Calculated properties

- BaSr2RhO5 (barium strontium rhodium oxide) (Immm): HSEsol computed energy gap 0.0 eV
- Al2PAs, thin (110)-oriented layer, ca. 8 Å thick: HISS+SOC computed energy gap 2.2 eV
- ZnInAsTe (R3m), (11-20) surface, 4.3 Å film: PBEsol computed energy gap 1.6 eV
- Ag2Cu2In (R-3m), (10-11) surface, 10.0 Å film: r²SCAN computed energy gap 0.0 eV
- ScNbBi intermetallic (Fmmm): PBEsol+DMFT computed energy gap 0.0 eV
- Ag8Cu (P-1), (001) surface, 6.1 Å film: HSE06 computed energy gap 0.0 eV
- layered antiperovskite Na4OI2, (100) slab, 9.3 Å thick: HSE06 computed energy gap 3.3 eV
- HgZnS2 (mercury zinc sulfide) (Cm): HISS computed energy gap 2.0 eV
- AuAsTe (Pnma), (110) slab, 8.5 Å thick: HSE06 computed energy gap 0.0 eV
- SnHgS2 (P-3m1), (11-20) surface, 9.1 Å film: LDA computed energy gap 0.6 eV
- Ir2Pt2Cu3 (P-1): PBEsol computed energy gap 0.0 eV
- Y2LuScO6 (P-6m2): PBEsol computed energy gap 3.1 eV